At the r²SCAN-D4//ωB97X-D3(BJ) level, the encounter complex in the gas-phase protolytic reaction of Ti(CH3)(NH2)Cl2 with NH3 yielding Ti(CH3)(NH2)2Cl and HCl (singlet) (remark: not checked against measurements) shows an enthalpy at 298 K relative to the separated reactants of -56.3 kJ/mol. At the ωB97M-V//ωB97X-D3(BJ) level, the product complex of the gas-phase ligand exchange Ti(CH3)F3 + Al(CH3)3 → Ti(CH3)2F2 + Al(CH3)2F (singlet) (remark: not checked against measurements) shows an enthalpy at 298 K relative to the separated reactants of -119.0 kJ/mol.